Calculated properties

Formula & Space group & System & Method & Remark & Result \\
\hline
zincblende MgTe & - & Zn at the Mg position & r²SCAN+rVV10 with HSE06 band edges & - & unpaired electron number in the q = +1 state 1; unpaired electron number in the q = 0 state 0.00 \\
ilmenite-type LiNbO3 & - & C at the O position & r²SCAN with HSE06 band edges & - & unpaired electron number in the q = +4 state 0.00; unpaired electron number in the q = +3 state 1; unpaired electron number in the q = +2 state 0.00; unpaired electron number in the q = -2 state 0.00 \\
triclinic AlVO4 & P-1 & vacancy on the O sublattice, 2i Wyckoff site with reduced coordinates (0.16, 0.37, 0.67) & r²SCAN with HSE06 band edges & further charges may be stable & unpaired electron number in the q = +2 state 0.00; unpaired electron number in the q = +1 state 1; unpaired electron number in the q = 0 state 0.00 \\
alpha-V2O5 & - & vacancy on the vanadium sublattice & r²SCAN+rVV10 with HSE06 band edges & - & unpaired electron number in the q = +3 state 0.00; unpaired electron number in the q = +2 state 1; unpaired electron number in the q = +1 state 0.00; unpaired electron number in the q = 0 state 1; unpaired electron number in the q = -1 state 2; unpaired electron number in the q = -2 state 1 \\
monoclinic Mg2Pt3O8 & C2/m & Li at the Mg position & r²SCAN with HSE06 band edges & further charges may be stable & unpaired electron number in the q = 0 state 1; unpaired electron number in the q = -1 state 0.00 \\
tetragonal AgMg2InS4 & I-42m & Li at the Mg position & r²SCAN with HSE06 band edges & further charges may be stable & unpaired electron number in the q = 0 state 1; unpaired electron number in the q = -1 state 0.00 \\
cubic Rb2PdF6 & Fm-3m & Ba at the Rb position & r²SCAN with HSE06 band edges & further charges may be stable; Its formation energy is below zero at every Fermi level, so either the crystal takes up this defect in bulk, or a competing phase that would limit it isn't listed & unpaired electron number in the q = +1 state 0.00; unpaired electron number in the q = 0 state 1 \\
hexagonal MoS2 & P6_3/mmc & vacancy on the Mo sublattice & r²SCAN+rVV10 with HSE06 band edges & The perfect crystal gains by a distortion that a defect or a carrier set off in another calculation, so it is probably unstable at 0 K, and these numbers are for the undistorted form & unpaired electron number in the q = -1 state 1; unpaired electron number in the q = -4 state 0.00 \\
monoclinic C7H10N2 & P2_1/c & vacancy on the H sublattice, at (0.4, 0.13, 0.51) on a 4e lattice site & r²SCAN+rVV10 with HSE06 band edges & further charges may be stable & unpaired electron number in the q = 0 state 1; unpaired electron number in the q = -1 state 0.00 \\
tetragonal LiTlS & P4/nmm & N at the S position & r²SCAN+rVV10 with HSE06 band edges & - & unpaired electron number in the q = +3 state 2; unpaired electron number in the q = +2 state 1; unpaired electron number in the q = +1 state 0.00; unpaired electron number in the q = 0 state 1; unpaired electron number in the q = -1 state 0.00 \\
beta-Ca2SiO4 & - & native O interstitial & r²SCAN with HSE06 band edges & further charges may be stable & unpaired electron number in the q = 0 state 0.00; unpaired electron number in the q = -1 state 1; unpaired electron number in the q = -2 state 0.00 \\
KNa2BO3 & Pmmn & Si on B's site & r²SCAN with HSE06 band edges & - & unpaired electron number in the q = +1 state 0.00; unpaired electron number in the q = 0 state 1; unpaired electron number in the q = -1 state 0.00 \\
orthorhombic Ge2ON2 & Cmc2_1 & antisite N on the O sublattice & r²SCAN with HSE06 band edges & - & unpaired electron number in the q = 0 state 1; unpaired electron number in the q = -1 state 0.00 \\
orthorhombic CrO3 & Ama2 & vacancy on the Cr sublattice & r²SCAN+rVV10 with HSE06 band edges & - & unpaired electron number in the q = +1 state 1; unpaired electron number in the q = 0 state 0.00; unpaired electron number in the q = -1 state 1; unpaired electron number in the q = -2 state 2 \\
triclinic HfZrO4 & P-1 & vacancy on the O sublattice, 2i Wyckoff site with reduced coordinates (0.43, 0.17, 0.34) & r²SCAN with HSE06 band edges & further charges may be stable & unpaired electron number in the q = +2 state 0.00; unpaired electron number in the q = +1 state 1; unpaired electron number in the q = 0 state 0.00 \\
CuGa3As2Te2 & P-4m2 & Eu on Cu's site & r²SCAN+rVV10 with HSE06 band edges & further charges may be stable & unpaired electron number in the q = +1 state 7 \\